Computed values

When Ce5Al (P6/mmm) is calculated with r2SCAN, the Bader volume averaged over Ce sites is 26.5 Å3 and the Bader volume averaged over Al sites is 24.0 Å3.
We ran r2SCAN on Rb2PdTe3O12 (R-3m) and found that its Bader volume averaged over Rb sites is 26.9 Å3, its Bader volume averaged over Pd sites is 10.9 Å3, its Bader volume averaged over Te sites is 8.5 Å3 and its Bader volume averaged over O sites is 14.0 Å3.
When C12H6N2S4 (P21/c) is calculated with r2SCAN+rVV10, the Bader volume averaged over C sites is 10.5 Å3, the Bader volume averaged over H sites is 6.2 Å3, the Bader volume averaged over N sites is 16.6 Å3 and the Bader volume averaged over S sites is 25.1 Å3.
When Ba2AuSi3 (Fmmm) is calculated with r2SCAN, the Bader volume averaged over Ba sites is 27.4 Å3, the Bader volume averaged over Au sites is 29.8 Å3 and the Bader volume averaged over Si sites is 24.3 Å3.
When Ag5AuZn6 (Immm) is calculated with r2SCAN, the Bader volume averaged over Ag sites is 17.7 Å3, the Bader volume averaged over Au sites is 20.8 Å3 and the Bader volume averaged over Zn sites is 12.8 Å3.
When La4AgN2 (Cmcm) is calculated with r2SCAN, the Bader volume averaged over La sites is 24.9 Å3, the Bader volume averaged over Ag sites is 34.9 Å3 and the Bader volume averaged over N sites is 17.2 Å3.
We ran r2SCAN on Na5AmTaP4 (Cc) and found that its Bader volume averaged over Na sites is 10.6 Å3, its Bader volume averaged over Am sites is 24.6 Å3, its Bader volume averaged over Ta sites is 16.2 Å3 and its Bader volume averaged over P sites is 42.9 Å3.
When BaBiF6 (P42/mcm) is calculated with r2SCAN, the Bader volume averaged over Ba sites is 25.2 Å3, the Bader volume averaged over Bi sites is 14.6 Å3 and the Bader volume averaged over F sites is 17.2 Å3.
We ran r2SCAN+U on Ba3Ti3O8 (P-1) and found that its Bader volume averaged over Ba sites is 21.9 Å3, its Bader volume averaged over Ti sites is 9.5 Å3 and its Bader volume averaged over O sites is 13.0 Å3.
We ran r2SCAN on Ti3CuAl2C (Fd-3m) and found that its Bader volume averaged over Ti sites is 10.6 Å3, its Bader volume averaged over Cu sites is 23.8 Å3, its Bader volume averaged over Al sites is 12.6 Å3 and its Bader volume averaged over C sites is 14.0 Å3.
When Be3Mn4Si3O12S (P-43n) is calculated with r2SCAN+U, the Bader volume averaged over Be sites is 1.4 Å3, the Bader volume averaged over Mn sites is 12.8 Å3, the Bader volume averaged over Si sites is 2.8 Å3, the Bader volume averaged over O sites is 15.6 Å3 and the Bader volume averaged over S sites is 34.4 Å3.
We ran r2SCAN on Mg4Ga2Al (P-1) and found that its Bader volume averaged over Mg sites is 8.5 Å3, its Bader volume averaged over Ga sites is 35.4 Å3 and its Bader volume averaged over Al sites is 34.0 Å3.
When Ba8PtAu2 (C2/m) is calculated with r2SCAN, the Bader volume averaged over Ba sites is 47.5 Å3, the Bader volume averaged over Pt sites is 49.0 Å3 and the Bader volume averaged over Au sites is 54.2 Å3.
We ran r2SCAN on Ru2InSi (P4/mmm) and found that its Bader volume averaged over Ru sites is 16.4 Å3, its Bader volume averaged over In sites is 14.9 Å3 and its Bader volume averaged over Si sites is 9.8 Å3.
When ordered HfSe0.5S1.5 (P-3m1) is calculated with r2SCAN+rVV10, the Bader volume averaged over Hf sites is 12.3 Å3, the Bader volume averaged over Se sites is 30.9 Å3 and the Bader volume averaged over S sites is 27.9 Å3.
When Sr2AgIn3 (Cm) is calculated with r2SCAN, the Bader volume averaged over Sr sites is 21.2 Å3, the Bader volume averaged over Ag sites is 30.1 Å3 and the Bader volume averaged over In sites is 33.2 Å3.
We ran r2SCAN on UCrP (P21/m) and found that its Bader volume averaged over U sites is 19.1 Å3, its Bader volume averaged over Cr sites is 11.4 Å3 and its Bader volume averaged over P sites is 18.0 Å3.
We ran r2SCAN+U on MnO(PO4) (C2/c) and found that its Bader volume averaged over Mn sites is 6.5 Å3, its Bader volume averaged over P sites is 2.8 Å3 and its Bader volume averaged over O sites is 13.5 Å3.
When Ta4VMo (P4/mmm) is calculated with r2SCAN, the Bader volume averaged over Ta sites is 17.8 Å3, the Bader volume averaged over V sites is 12.7 Å3 and the Bader volume averaged over Mo sites is 17.9 Å3.
When BaPtAuAs2 (P4/nmm) is calculated with r2SCAN, the Bader volume averaged over Ba sites is 24.1 Å3, the Bader volume averaged over Pt sites is 22.6 Å3, the Bader volume averaged over Au sites is 23.0 Å3 and the Bader volume averaged over As sites is 20.0 Å3.
When ScMg4In5 (P4/mmm) is calculated with r2SCAN, the Bader volume averaged over Sc sites is 14.1 Å3, the Bader volume averaged over Mg sites is 8.0 Å3 and the Bader volume averaged over In sites is 35.9 Å3.
When Rb2Rh(NO3)5·H2O (P-1) is calculated with r2SCAN, the Bader volume averaged over Rb sites is 26.3 Å3, the Bader volume averaged over Rh sites is 11.9 Å3, the Bader volume averaged over N sites is 5.7 Å3, the Bader volume averaged over H sites is 1.7 Å3 and the Bader volume averaged over O sites is 15.1 Å3.
When C12H4CoS12 (P-1) is calculated with r2SCAN+rVV10, the Bader volume averaged over Co sites is 11.1 Å3, the Bader volume averaged over C sites is 10.4 Å3, the Bader volume averaged over H sites is 5.9 Å3 and the Bader volume averaged over S sites is 22.7 Å3.
When Ti2NbS6 (C2/m) is calculated with r2SCAN+rVV10, the Bader volume averaged over Ti sites is 8.7 Å3, the Bader volume averaged over Nb sites is 11.9 Å3 and the Bader volume averaged over S sites is 24.9 Å3.
When Fe2Pt (P63/mmc) is calculated with r2SCAN, the Bader volume averaged over Fe sites is 10.2 Å3 and the Bader volume averaged over Pt sites is 18.4 Å3.
We ran r2SCAN on PdIn (C2/m) and found that its Bader volume averaged over Pd sites is 18.8 Å3 and its Bader volume averaged over In sites is 18.6 Å3.
When CaScNi2Ge2 (P-3m1) is calculated with r2SCAN, the Bader volume averaged over Ca sites is 14.2 Å3, the Bader volume averaged over Sc sites is 10.1 Å3, the Bader volume averaged over Ni sites is 17.2 Å3 and the Bader volume averaged over Ge sites is 22.9 Å3.
We ran r2SCAN on Hf2TiRh3 (Immm) and found that its Bader volume averaged over Hf sites is 13.6 Å3, its Bader volume averaged over Ti sites is 9.2 Å3 and its Bader volume averaged over Rh sites is 21.2 Å3.
We ran r2SCAN on SrAgZn (Imm2) and found that its Bader volume averaged over Sr sites is 20.5 Å3, its Bader volume averaged over Ag sites is 29.4 Å3 and its Bader volume averaged over Zn sites is 24.0 Å3.
When Tl4SeI2 (Pbam) is calculated with r2SCAN+rVV10, the Bader volume averaged over Tl sites is 33.1 Å3, the Bader volume averaged over Se sites is 35.0 Å3 and the Bader volume averaged over I sites is 46.9 Å3.
We ran r2SCAN on LaGa2AlS6 (C2/c) and found that its Bader volume averaged over La sites is 21.1 Å3, its Bader volume averaged over Ga sites is 13.1 Å3, its Bader volume averaged over Al sites is 5.5 Å3 and its Bader volume averaged over S sites is 30.4 Å3.
We ran r2SCAN+rVV10 on C11H14ClN3O (P21) and found that its Bader volume averaged over C sites is 9.5 Å3, its Bader volume averaged over H sites is 4.8 Å3, its Bader volume averaged over O sites is 17.3 Å3, its Bader volume averaged over N sites is 14.4 Å3 and its Bader volume averaged over Cl sites is 34.6 Å3.